Calculated properties

r2SCAN run on NiRuGe₄ (Fmmm, #69), neutral v_Ru, 24-site supercell, all Δμ = 0 relative to the elemental phases finished: E_f = 1.62 eV
r2SCAN run on Al₂CoHf (P4/mmm, #123), neutral Coᵢ, 32-site supercell, all Δμ = 0 relative to the elemental phases finished: E_f = 2.66 eV
rVV10 run on In4GaN5 (R3m), neutral F interstitial, 30-atom cell, from the pure elements (remark: doubtful: it includes the strain energy of another functional's geometry) finished: E_f = -0.87 eV
PBEsol run on TiV5Sb2 (P-4m2), neutral Ti-on-V antisite (site 1 of 2), 32-atom cell, from the pure elements finished: E_f = -0.10 eV
r2SCAN run on AlSc₇N₈ (Pmmm, #47), neutral v_Sc (site 4 of 4), 32-site supercell, all Δμ = 0 relative to the elemental phases finished: E_f = 9.90 eV
r2SCAN+rVV10 run on InSc₈S₄ (I4/m, #87), neutral v_S, 26-site supercell, all Δμ = 0 relative to the elemental phases (remark: doubtful: it includes the strain energy of another functional's geometry) finished: E_f = 4.75 eV
PBEsol run on Zn₂AuBaGe (I4mm, #107), neutral v_Ba, 25-site supercell, all Δμ = 0 relative to the elemental phases finished: E_f = 3.37 eV
MACE-MPA-0 (machine-learned potential) run on NiRh (I4₁/amd, #141), neutral v_Ni, Rh-rich environment, 36 atoms per supercell finished: E_f = 1.52 eV
HSE06 run on Ga₃Cu₃Se₂Te₄ (Cc, #9), neutral v_Ga (next to 3 Se and 1 Te), 24-site supercell, all Δμ = 0 relative to the elemental phases (remark: doubtful: it includes the strain energy of another functional's geometry) finished: E_f = 3.40 eV
r2SCAN run on Ag₇Pd₂Ca₃ (C2/m, #12), neutral Hᵢ, 36-site supercell, all Δμ = 0 relative to the elemental phases finished: E_f = -0.08 eV
r2SCAN run on TbC₃O₆H₃ (R3m, #160), neutral v_H, 26-site supercell, all Δμ = 0 relative to the elemental phases (remark: doubtful: it includes the strain energy of another functional's geometry) finished: E_f = 1.55 eV
LDA run on Al₃Ga₃InSb₇ (P1, #1), neutral Oᵢ, 28-site supercell, all Δμ = 0 relative to the elemental phases finished: E_f = -2.18 eV
PBEsol run on BiIn₃Te₄ (I4/mmm, #139), neutral Bi_In (site 2 of 2), 32-site supercell, all Δμ = 0 relative to the elemental phases finished: E_f = 0.27 eV
PET-OMat-S (machine-learned potential) run on Ni₃Pt₂Fe₃ (P4mm, #99), neutral Hᵢ, 32-site supercell, all Δμ = 0 relative to the elemental phases finished: E_f = 0.05 eV
HSE06 run on Pd₃Sr₃Si (P-1, #2), neutral v_Sr (next to 5 Pd and 3 Si), 28-site supercell, all Δμ = 0 relative to the elemental phases (remark: doubtful: it includes the strain energy of another functional's geometry) finished: E_f = 2.08 eV
PBEsol run on Al₄Ag₆Y (P-6m2, #187), neutral Hᵢ, 33-site supercell, all Δμ = 0 relative to the elemental phases finished: E_f = 0.35 eV
r2SCAN+SOC run on Rh₆VTa (P4/mmm, #123), neutral vanadium-on-tantalum antisite, 32-site supercell, all Δμ = 0 relative to the elemental phases (remark: doubtful: it includes the strain energy of another functional's geometry) finished: E_f = 0.93 eV
r2SCAN run on SnMgSi₂O₆, neutral Mg_Si in a sheet, 30-site supercell, all Δμ = 0 relative to the elemental phases (remark: doubtful: two programs disagree under PBEsol) finished: E_f = 5.22 eV
PBEsol run on LiZn2GaSe4 (I-42m), neutral Ga-on-Zn antisite, 40-atom cell, from the pure elements finished: E_f = 1.22 eV
HSE06 run on AlGa₂Co₃ (P4/mmm, #123), neutral Co_Al, 24-site supercell, all Δμ = 0 relative to the elemental phases (remark: doubtful: it includes the strain energy of another functional's geometry) finished: E_f = -0.80 eV
PBEsol run on In₄SnMgSe₈ (R3m, #160), neutral v_In (4-fold site), 28-site supercell, all Δμ = 0 relative to the elemental phases finished: E_f = 0.31 eV
SevenNet-l3i5 (machine-learned potential) run on AlZn₃Y₄ (Pmmm, #47), neutral Cᵢ, 32-site supercell, all Δμ = 0 relative to the elemental phases finished: E_f = -0.58 eV
r2SCAN+rVV10+SOC run on RuZr₂Ge₂ (P4/mbm, #127), neutral v_Ge, 30-site supercell, all Δμ = 0 relative to the elemental phases (remark: doubtful: it includes the strain energy of another functional's geometry) finished: E_f = 3.51 eV
r2SCAN+D3(BJ) run on Cu₅Pt₃ (R-3m, #166), neutral v_Pt, Cu-rich environment, 32 atoms per supercell finished: E_f = 1.73 eV
r2SCAN+D3(BJ)-ATM run on TiTe (P4/nmm, #129), neutral Nᵢ, Te-rich environment, 32 atoms per supercell finished: E_f = -1.33 eV
SCAN+rVV10 run on Yb3Pd4 (R-3), neutral Pd vacancy (site 1 of 3), 28-atom cell, Pd-rich (remark: doubtful: it includes the strain energy of another functional's geometry) finished: E_f = 1.47 eV
HSE06 run on InNi₆Sb (P-6m2, #187), neutral In_Ni (site 1 of 2), 24-site supercell, all Δμ = 0 relative to the elemental phases (remark: doubtful: it includes the strain energy of another functional's geometry) finished: E_f = 0.66 eV
HSE06 run on YPd4Zn8 (C2/m), neutral Zn-on-Pd antisite, 26-atom cell, from the pure elements (remark: doubtful: it includes the strain energy of another functional's geometry) finished: E_f = 1.12 eV
rVV10 run on Mg2BrI3 (Pm), neutral I vacancy (site 3 of 3), 24-atom cell, from the pure elements finished: E_f = 3.63 eV
BEEF-vdW run on Cs₂SbSnH (P-1, #2), neutral Cuᵢ, 30-site supercell, all Δμ = 0 relative to the elemental phases (remark: doubtful: it includes the strain energy of another functional's geometry) finished: E_f = 1.36 eV
PBEsol run on Al₃Ta₄ (P6/mmm, #191), neutral Nᵢ, Al-rich environment, 28 atoms per supercell finished: E_f = -0.99 eV
r2SCAN run on Ti₂NAs (R3m, #160), neutral v_As, 28-site supercell, all Δμ = 0 relative to the elemental phases finished: E_f = 2.22 eV